crystal & symmetry & theory & result \\
\hline
In₃CsF₁₀ & Pmma & hybrid DFT (HSE06) & calculated minimum direct band gap 6.07 eV; calculated band gap including spin-orbit coupling 6.07 eV \\
Hf2ZrPd4Si4 & Immm & DFT (r2SCAN) & Re(ε) at 633 nm 4.7; imaginary permittivity ε″ at 633 nm 19 \\
Al₄Co₄Y₃ & I4̄3m & DFT (r2SCAN) & plasma frequency 1.85 eV; Fermi velocity vF (rms) 1.80 ×10⁵ m/s; product of resistivity and mean free path 28.3 ×10⁻¹⁶ Ω m² \\
Rh6CuZn & C2/m & DFT (r2SCAN) & formation energy from the elements -0.1 eV/atom \\
Ca2Pd4Zn3 & Cmce & DFT (r2SCAN) & spectral width of the indefinite-permittivity range 0.00 eV; ⟨ε2^inter⟩ (800–2500 nm) 49 \\
La6Mg3N & R-3m & DFT (r2SCAN) & μ_0M_s 0.090 T; spin polarization at EF 8 % \\
Li2Cr2(HPO4)3(PO4) & P1 & r2SCAN+U & volume 10 A^3/atom \\
Rh₃Fe₃V₂ & Pmmm & DFT (r2SCAN) & site-resolved magnetic moment (V) -1.57 μ_B \\
Ti6CoNi2 & Amm2 & DFT (r2SCAN) & principal component of the electric field gradient at the cobalt site 1.66 ×10²¹ V/m²; quadrupole asymmetry parameter for cobalt 0.28; absolute value of eQV_zz/h at the cobalt nucleus 16.9 MHz; highest zero-field quadrupole resonance frequency of the Co nuclei 3.59 MHz; principal component of the electric field gradient at the nickel site -2.33 ×10²¹ V/m²; quadrupole asymmetry parameter for nickel 0.19 \\
CsTlTiCl6 & P312 & r2SCAN+rVV10 & n(Cl 3p) per atom summed over filled states 5.4; chlorine 3p band centre (filled states only, valence band top at zero) -1.83 eV \\
Al₃Zn₄MgCa₂ & P4̄m2 & DFT (r2SCAN) & volume 20 A^3/atom \\
Al₂Co₂La₂C & C2/m & DFT (r2SCAN) & n(Al 3p) per atom summed over filled states 2.2; centroid of the occupied Al 3p PDOS (EF = 0) -2.12 eV; n(C 2p) per atom summed over filled states 3.1; centroid of the occupied C 2p PDOS (EF = 0) -3.73 eV \\
LuAu4 & I4/m & DFT (r2SCAN) & elastic stiffness C16 -5.3 GPa \\
Zn₇Ir₅Ca & Imm2 & DFT (r2SCAN) & ε2^inter(0.5 eV) 78; ε2^inter(0.75 eV) 69; ε2^inter(1 eV) 42; ε2^inter(1.25 eV) 30; ε2^inter(1.5 eV) 26; ε2^inter(2 eV) 20 \\
Sc3Pd2Al4 & C2/m & DFT (r2SCAN) & Sc 3d PDOS at EF (states/eV/Sc atom) 0.69; Pd 4d PDOS at EF (states/eV/Pd atom) 0.14; Al 3p PDOS at EF (states/eV/Al atom) 0.27 \\
Ca3MgAu4 & P4/mmm & DFT (r2SCAN) & lightness (L*) 83; a* -2; CIELAB yellow-blue coordinate b* 4; chroma (C*ab) 5 \\
WTl₂Br₆ & I4/m & r2SCAN+U+rVV10 & average partial charge on thallium by Bader partitioning 0.73 e; average partial charge on tungsten by Bader partitioning 1.83 e; average partial charge on bromine by Bader partitioning -0.55 e \\
Ga₅La₃O₁₂ & Ia3̄d & DFT (r2SCAN) & average partial charge on lanthanum by Bader partitioning 2.18 e; average partial charge on gallium by Bader partitioning 1.94 e; average partial charge on oxygen by Bader partitioning -1.35 e \\
HfPu₃K₄S₈ & R3̄m & r2SCAN+rVV10 & site-resolved magnetic moment (Pu) 4.88 μ_B; site-resolved magnetic moment (Hf) 0.10 μ_B \\
AmLi₆O₆ & R3̄m & DFT (r2SCAN) & VB1–VB2 splitting in the spin channel of the VBM 0.00 eV \\
Mn₃O₂F₄ & P2₁/c & r2SCAN+U & μ_0M_s 1.46 T; spin polarization at EF 100 % \\
Cs3RbAu6S5 & P31m & r2SCAN+rVV10 & conduction-band density-of-states effective mass 1.2 m_0; conduction-band effective DOS at 300 K 3.2e+19 cm^-3; energy separation to the next conduction band 0.44 eV; effective mass of a hole (m*h) 3.6 m_0; hole density-of-states effective mass 5.4 m_0; effective density of states in the valence band at 300 K 3.2e+20 cm^-3 \\
CoLaN & P4₂/mmc & DFT (r2SCAN) & volume 17 A^3/atom \\
Rb2NaIrH6 & Fm-3m & r2SCAN with spin–orbit coupling & spin-orbit splitting energy Δ0 of the valence band 0.62 eV; spin-orbit-induced spin splitting in the valence band 0.00 meV; valence-band spin-splitting constant 0.00 eV Å; conduction-electron spin splitting 0.00 meV; spin-splitting coefficient α for conduction electrons 0.00 eV Å \\